Calculated properties

Within DFT-PBEsol, CdZn4S2Se3 in R3m is found to have an effective mass of electrons of 0.11 mₑ.
LuMoN3 in R3c was studied in vdW-DF-cx, where its effective mass of electrons equals 0.56 mₑ.